With r²SCAN with semicore states, we obtain for a Zn atom (bonded to 5 O at 1.95 to 2.33 Å) in amorphous InGaZnO_x (In/Ga/Zn molar ratio 1/3/2) (quenched structure 6, no defects) (remark: such values missed their lab check; a learned potential made the glass) an electric quadrupole interaction constant C_Q(⁶⁷Zn) of 21.9 MHz.
Calculations on a Ga atom (bonded to 5 O; 3.68 Å from the defect) at an O vacancy holding one H (charge -1; as H on metal; the missing O was bonded to 2 In, 1 Ga and 1 Zn; nearest metals In at 2.1 Å, Zn at 2.1 Å, Ga at 2.3 Å, In at 2.9 Å and Ga at 3.4 Å) in amorphous InGaZnO_x (In/Ga/Zn molar ratio 2/3/1) with LAK on r²SCAN geometries (remark: such values missed their lab check; a learned potential made the glass; it may ionize in a larger cell; metals trap two of the electrons, and in HSE06 such forms are almost never as stable as charge +1) yield a C_Q(⁷¹Ga) of -21.1 MHz.
With LC-ωPBE-D3(BJ)/SMD//B3LYP-D4, we obtain for the aqueous cleavage of the Si-N bond of Si(NH2)(OH)2-NHSiH3 (a cluster model of silicon nitride) by water (helped by NH3) (3 further explicit waters, etchant at 1 mol/L, associative path) (remark: this method missed its lab check) a ΔG(TS4) vs. separated reactants (H transfer, 25 °C) of 29.8 kJ mol⁻¹, a G$_{rel}$ of the 4th intermediate (adduct, 25 °C, separated reactants as reference) of 18.1 kJ mol⁻¹ and a Gibbs free energy of the product complex relative to the separated reactants at 25 °C of -4.2 kJ mol⁻¹.
With r²SCAN on HSE06 geometries, we obtain for O on the C site paired with Mg on the Si site in 4H-carborundum (4H polytype, charge -1, spin 1/2, on the hexagonal site of C and the quasi-cubic site of Si, about Cs symmetry, nucleus: C with 4 Si at 1.88 to 1.90 Å, 3.57 Å from the atom with the most spin) a Voronoi spin population of the atom of 0.003 electrons.
Calculations on the band of the O-H stretch of OH bonded to Ga (2 modes per cell) at the reacting site before the step Ga-O-H* + HfCl4 → Ga-O-HfCl3* + HCl (earlier: GaMe3 binds at O-H and loses Me as CH4, then H2O replaces the grafted group's Me with OH, releasing CH4 (twice)) on α-cristobalite SiO2(101) with 4.9 single silanols per nm² (1.6 nm² cell) with DFT-PBEsol (remark: not checked against measurements; another conformer than in r2SCAN+rVV10) yield an I$_{IR}$ per cell (E ⊥ surface) of 35 km/mol.
With DFT-r2SCAN, we obtain for Al,W co-doped antipolar orthorhombic Pbca ZrO$_{2}$ with 6.25% Al and 3.12% W on the cation sites (zero stress, one Zr$_{29}$Al$_{2}$WO$_{64}$ special quasirandom structure (SQS)) (remark: not checked against measurements) an energy relative to the polar o-phase (Pca2_1) of 15.4 meV per formula unit.
Calculations on a single adatom of Zn at a step of type A (square microfacet) on Hf(0001) with transition-state theory on r²SCAN+rVV10 with PBEsol's prefactor (remark: this method missed its lab check on barriers; the slab's magnetism may be an artefact; the prefactor is assumed, and may be tenfold off) yield a step-edge exchange rate per path for adatom descent at 25 °C of 0.012 s⁻¹, a step-edge exchange rate per path for adatom descent at 100 °C of 8.9 s⁻¹, a step-edge exchange rate per path for adatom descent at 250 °C of 16000 s⁻¹ and a step-edge exchange rate per path for adatom descent at 400 °C of 1e+06 s⁻¹.
Calculations on the band of the O-H stretch of OH bonded to two Hf (one mode per cell) at the reacting site before the step O-H* + HfCl4 → O-HfCl3* + HCl on amorphous HfO$_{2}$ with 6.7 OH/nm² (supercell cross-section 1.2 nm²) with rev-vdW-DF2 (remark: one small patch, and a learned potential made the glass) yield a mean internuclear distance r of the bonds taking part in the stretch of 0.971 Å.
With DFT-PBEsol, we obtain for La at the Ru site in a Ru(0001)-electrode stack of amorphous Al$_{2}$O$_{3}$ (in the interfacial atomic layer of the electrode at interface 1, 1 O and 9 Ru nearest neighbours, areal density 10.5×10¹³ cm⁻²) (remark: one site in one model; only its sign was checked against measurements) a shift of the metal/oxide barrier for electrons (positive toward higher effective work function) of 0.19 eV.
Calculations on the gas-phase oxidative addition CuCp + SiH2Cl2 → Cu(SiH2Cl)CpCl with ωB97X-D3(BJ) (remark: a species has a lower, rearranged form; the bond is only partly broken in the product) yield a reaction entropy ΔS$_{r}$ (298 K, 1 bar) of -153.8 J/(mol K) and a ΣZPE(products) − ΣZPE(reactants) of 5.1 kJ mol⁻¹.
Calculations on Mo-site-doped 2H-MoS$_{2}$ (P63/mmc) with an atomic ratio Os/(Mo + Os) of 4.17% (7.7×10²⁰ cm⁻³) (bulk layered crystal, periodic array of neutral dopants, at the undoped r2SCAN+rVV10 lattice, site symmetry mm2) with r²SCAN+rVV10 (remark: not checked against measurements) yield a mean bond distance between the osmium atom and its first neighbours of 2.379 Å, a shortest Os nearest-neighbor distance of 2.322 Å, a longest bond length around Os of 2.407 Å, an off-centre displacement of osmium of 0.27 Å, an average distance from the original host atom to its nearest neighbors before substitution of 2.405 Å and an average linear lattice expansion if the cell were free to relax of 0.033 %.
Calculations on the reaction Sc* + F* + HBr(g) → ScBr* + HF(g) at a top Sc atom (originally bonded to 6 F) on ScF3(100) at its sixfold site (1.62 nm² cell) with ωB97M-V//r²SCAN+rVV10 (remark: not checked against measurements) yield a reaction energy ΔE for taking up the ligand of -0.09 eV.
Calculations on H$_{3}$PO$_{4}$-mediated Ge–Si bond hydrolysis in GeH(SiH$_{3}$)(OH)–SiH$_{3}$ (SiGe cluster model) in water (dissociative (D) path, alternative to the lowest located, +3 explicit H2O, 1 M etchant) with r²SCAN-D4/SMD//B3LYP-D4 (remark: this method missed its lab check; ωB97M-V's barriers for Ge and SiGe are far above those from measured etch rates) yield a ΔG‡(25 °C, largest rise from reactants or any earlier minimum) of 172.9 kJ mol⁻¹.
With transition-state theory with Eckart tunneling on CCSD(T)//ωB97X-D3(BJ), we obtain for the vapor-phase ligand metathesis of NbH$_{3}$Cl$_{2}$ with SiH$_{4}$ giving NbH$_{4}$Cl and SiH$_{3}$Cl (remark: not checked against measurements; its basis overbinds saddles with such heavy atoms, so the barrier is probably too low) a log₁₀ of the rate coefficient in cm³ molecule⁻¹ s⁻¹ at 100 °C in the high-pressure limit of -26.8, a log₁₀ of the rate coefficient in cm³ molecule⁻¹ s⁻¹ at 200 °C in the high-pressure limit of -22.9, a log₁₀ of the rate coefficient in cm³ molecule⁻¹ s⁻¹ at 300 °C in the high-pressure limit of -20.9 and a log₁₀ of the rate coefficient in cm³ molecule⁻¹ s⁻¹ at 400 °C in the high-pressure limit of -19.8.
Calculations on an O atom (neighbours Zn at 1.85 Å (which has 3 O), Ga at 1.85 Å (4 O), Zn at 2.00 Å (4 O), Zn at 2.40 Å (4 O); 3.93 Å from the defect) at an O vacancy (charge +2; the missing O was bonded to 1 In and 3 Zn; nearest metals Zn at 2.2 Å, In at 2.3 Å, Zn at 2.3 Å, Zn at 2.9 Å and Zn at 3.7 Å) in amorphous In-Ga-Zn oxide (In:Ga:Zn = 5:1:6) with LAK ΔSCF on r²SCAN geometries (remark: not checked against measurements; a learned potential made the glass; includes a lasting rearrangement of the glass; without the cell's charged background, about 0.2 eV higher per unit of positive charge) yield an O 1s BE shift vs. mean O BE of the defect-free film of 0.87 eV.
With optB88-vdW on rev-vdW-DF2 geometries, we obtain for an ordered monolayer of the carboxylic acid C5H10O2 (R-COOH → RCOO* + ½ H2, R = butyl) on bare Pt(111) (3.75 molecules per nm², 1 per cell) (remark: this kind of calculation missed its lab check; such changes were mostly too negative; noisy by about 0.05 eV) a work function shift ΔΦ on coating of -1.56 eV.
Calculations on hexagonal MoS$_{2}$ (2H, P63/mmc) with 6.25% O occupancy of the S site (2.3×10²¹ O atoms/cm³) (layered bulk, neutral dopants in a periodic supercell, undoped r2SCAN+rVV10 lattice parameters, without SOC) with LAK on r²SCAN+rVV10 geometries (remark: the same calculation in HSE06 missed its lab check; other states lie between the host-like edges) yield a theoretical change in E$_{g}$ with doping (host-like valence edge to host-like conduction edge) of 0.000 eV.
Calculations on Be on Ge's site in alpha-quartz GeO2 (P3121) with DFT-r2SCAN (remark: the spin is unsure) yield an unpaired electron number in the q = +3 state of 1, an unpaired electron number in the q = +2 state of 2, an unpaired electron number in the q = -1 state of 1, an unpaired electron number in the q = -2 state of 0.0, a local magnetic moment on the Be atom in charge state +3, within its PAW sphere of 0.01 μ_B and a local magnetic moment on the Be atom in charge state +2, within its PAW sphere of 0.00 μ_B.
With ωB97M-V//ωB97X-D3(BJ), we obtain for the gas-phase dissociative ionization e⁻ + TiH(vinyl)3 → Ti(vinyl)3 + H⁺ + 2 e⁻ (remark: not checked against measurements; unsure, as CCSD(T) disagrees) a thermodynamic threshold energy at 0 K of 15.80 eV.
Calculations on aqueous-phase [Ru(SO$_{4}$)(OH)(H$_{2}$O)$_{4}$]− (octahedral, singlet, ligand bound by 1 sulfuryl O; ligand, in any protonation state: sulfate) with B3LYP-D4/C-PCM with 12 explicit outer waters yield a mean bond length from Ru to the ligand's sulfuryl O of 2.139 Å, an average Ru–O(hydroxide) bond length of 2.116 Å, a mean Ru–O(H2O) bond length of 2.168 Å, a number of hydrogen bonds donated to outer-sphere water molecules of 7 and a total number of HBs accepted from the outer solvating waters of 9.
Calculations on the surface reaction C5H5* → cyclo[CCHCHCHCH]* + H* over Ir(100) with harmonic transition-state theory on rev-vdW-DF2 (remark: this method missed its lab check on barriers) yield a log10(k$_{1}$/s⁻¹), forward step, T = 200 °C of 1.0, a log10(k$_{1}$/s⁻¹), forward step, T = 300 °C of 3.2, a log10(k$_{1}$/s⁻¹), forward step, T = 400 °C of 4.8 and a log10(k$_{rev}$/s⁻¹) at 300 °C, per site at unit coverages of 7.0.
With PBE0-D3(BJ)/SMD//B3LYP-D4, we obtain for the aqueous cleavage of the Ge-Ge bond of GeH-Ge at a corner of a ten-atom cage cut from germanium and capped with H, as on a (111) face (a cluster model of germanium) by HF (3 additional explicit water molecules, 1 M etchant, dissociative pathway) (remark: this method missed its lab check) a ΔG$_{RC}$ relative to isolated reactants (T = 25 °C) of 23.6 kJ mol⁻¹, a Gibbs energy of the first transition state relative to the separated reactants (Ge-Ge breaks and H transfer, 25 °C) of 178.4 kJ/mol, a relative Gibbs free energy of the intermediate at 25 °C (bond broken and not replaced, separated reactants = 0) of 158.2 kJ mol⁻¹, a ΔG$_{TS2}$ relative to the free reactants (Ge-F bond forming, T = 25 °C) of 175.4 kJ mol⁻¹ and a Gibbs free energy of the product complex relative to the separated reactants at 25 °C of 59.7 kJ mol⁻¹.
Calculations on Ir on Si's site in TiSi2 (Fddd) (rich limits set by the pure elements or spontaneous vacancies, ignoring other compounds) with optB86b-vdW on r²SCAN geometries (remark: not checked against measurements) yield a heat of solution of bulk iridium at the Ti-rich limit of 0.11 eV and a heat of solution of bulk iridium at the Si-rich limit of 0.93 eV.
With rev-vdW-DF2, we obtain for the reaction ScCp2Cl(g) + SiH3CH3(g) → ScSi(s) + 29/14 CpH(g) + 9/14 CH4(g) + HCl(g) (remark: this method missed its lab check, putting depositions too far uphill) a ΔE$_{elec}$ of reaction of 2.60 eV, a Δ$_{r}$G at 200 °C, p$_{i}$ = 1 bar for every gas of 1.57 eV, a Δ$_{r}$G at 300 °C, p$_{i}$ = 1 bar for every gas of 1.35 eV and a Δ$_{r}$G at 400 °C, p$_{i}$ = 1 bar for every gas of 1.14 eV.
With DFT-r2SCAN, we obtain for an O atom (bonded to 1 Ga and 3 Zn; 3.90 Å from the defect) at interstitial H (charge +1; as a hydroxyl; nearest metals Zn at 2.3 Å, Zn at 2.4 Å, Ga at 2.6 Å, Zn at 2.7 Å and Zn at 3.1 Å) in amorphous gallium-zinc oxide (1:2 Ga:Zn) (remark: not checked against measurements; a learned potential made the glass; includes a lasting rearrangement of the glass; without the cell's charged background, about 0.2 eV higher per unit of positive charge; with the core hole its sign may differ) an initial-state O 1s core-level shift (CLS) from the mean O binding energy in the defect-free film of 0.25 eV and an O 1s binding energy shift without final-state effects, relative to the same atom in the absence of the defect of -0.03 eV.
Calculations on zinc blende Al0.75Sc0.25N with Zn on 8.33% of the cation sites and Ti on 8.33% of the cation sites (stress-free, one quasi-random Al28Sc12Ti4Zn4N48 cell) with r²SCAN+rVV10 (remark: not checked against measurements) yield an energy above the wurtzite phase of 97.2 meV per formula unit.
Calculations on an O atom (neighbours Zn at 1.89 Å (which has 4 O), In at 2.03 Å (5 O), In at 2.12 Å (5 O)) in amorphous InGaZnO_x (In/Ga/Zn molar ratio 3/1/1) (melt-quench model no. 5, without defects, 1 eV smearing, energy calibration from the experimental ZnO peak position) with LAK with a full core hole on r²SCAN geometries (remark: such values missed their lab check; a learned potential made the glass) yield a rising-edge energy at 0.25 Mb in the O K-edge absorption spectrum of 531.17 eV, a centroid energy of the O K-edge absorption spectrum between 528 and 548 eV of 538.36 eV, an O K-edge NEXAFS peak position (1st of 3) of 534.8 eV, an O K-edge absorption peak energy (2nd of 3 peaks) of 537.3 eV and an O K-edge XAS peak energy E$_{peak}$ (3rd of 3) of 540.3 eV.
Calculations on H on the S site in Ge$_{4}$Se$_{3}$S (P$\bar{1}$, No. 2) (ordered alloy) with DD-RSH-CAM (remark: this method missed its lab check) yield a (1+/1-) defect level above the top of the valence band of 0.81 eV and a (1+/1-) defect level below the bottom of the conduction band of 0.60 eV.
With HISS, we obtain for a F interstitial paired with a vacancy on the Ga sublattice in wurtzite gallium mononitride (P6$_{3}$mc, No. 186) (overall spin moment 1 μB when the defect charge is -1, 0 μB when it is -2) (remark: such values missed their lab check) a spectral width of the emission at T = 0 K (e⁻ capture, initial q = -1) of 0.44 eV and a free-to-bound emission linewidth at 0 K (hole capture in charge state -2) of 0.43 eV.
With r²SCAN+rVV10 on r²SCAN geometries, we obtain for the recoil ejection of ZnCl from the surface of reconstructed OH-terminated amorphous InGaZnO$_{4}$ surface with 3.4 HCl/nm² added (T = 0 K, supercell area 1.16 nm², outward normal recoil of the whole ZnCl species, with its Zn atom 1.08 Å deeper than the topmost atom and 2 Zn–O bonds to the surface) (remark: not checked against measurements; a learned potential made the glass) an unrelaxed binding energy of ZnCl (cost of removal as a neutral unit, all atoms fixed) of 6.41 eV.
With PBEsol on r²SCAN geometries, we obtain for osmium impurity atoms dissolved in HfN (hafnium(III) nitride) (Fm$\bar{3}$m, No. 225) (chemical-potential range limited by precipitation of the pure elements or by vacancies forming spontaneously, without other compounds as competing phases) (remark: the same calculation in r2SCAN missed its lab check) an equilibrium activation energy for diffusion by the Hf vacancy mechanism, relative to its most stable site (Hf-rich limit) of 4.91 eV, an activation energy for N-vacancy-mediated diffusion at equilibrium under Hf-rich conditions, referenced to the most stable site of 3.16 eV, an activation energy for Hf-vacancy-mediated diffusion at equilibrium under N-rich conditions, referenced to the most stable site of 2.65 eV and an equilibrium activation energy for diffusion by the N vacancy mechanism, relative to its most stable site (N-rich limit) of 8.50 eV.
Calculations on an O atom (neighbours In at 2.09 Å (which has 4 O), In at 2.12 Å (5 O), Zn at 2.17 Å (4 O), In at 2.18 Å (5 O); 2.32 Å from the defect) at an O vacancy (charge +2; the missing O was bonded to 2 In, 1 Ga and 1 Zn; nearest metals Ga at 2.1 Å, Zn at 2.4 Å, In at 2.4 Å, In at 2.7 Å and Ga at 3.0 Å) in amorphous InGaZnO_x (In/Ga/Zn molar ratio 2/1/2) (1 eV smearing, energy calibration from the experimental ZnO peak position) with LAK with a full core hole on r²SCAN geometries (remark: such values missed their lab check; a learned potential made the glass; includes a lasting rearrangement of the glass) yield a rising-edge energy at 0.25 Mb in the O K-edge absorption spectrum of 531.66 eV, a centroid energy of the O K-edge absorption spectrum between 528 and 548 eV of 538.29 eV, an O K-edge NEXAFS peak position (1st of 3) of 532.8 eV, an O K-edge absorption peak energy (2nd of 3 peaks) of 537.4 eV and an O K-edge XAS peak energy E$_{peak}$ (3rd of 3) of 542.6 eV.